Simulation summary

PBEsol on r2SCAN geometries predicts that tetragonal Ta4N3 [I4/mmm] (ordered-vacancy NaCl-type structure) has an E_form of -1.10 eV per atom.
RPBE on r2SCAN geometries predicts that cubic nickel disilicide [Fm-3m] has an E_form of -0.31 eV per atom. When it is measured, the formation enthalpy is -0.299 eV/atom (CaF2 type).
PBEsol on rescaled r2SCAN geometries gives Ta5N6 [P63/mcm] an E_form of -1.30 eV per atom.